Calculated properties

AB-type thermal ALD of Rh on the Rh(100) substrate with Rh(acac)(cod) (A) and HCOOH (B) (doses: 10 Pa for 2 s then 100 Pa for 10 s, with 5 s purges, acac: acetylacetonate, cod: 1,5-cyclooctadiene) was studied in a mean-field microkinetic model on rev-vdW-DF2 (worse than guessing on published processes) (remark: this model missed its lab check; the model has no sink for the precursor's carbon, so any that stays limits growth; self-limited growth), where its net Rh GPC at 400 °C equals 0.75 atoms/nm².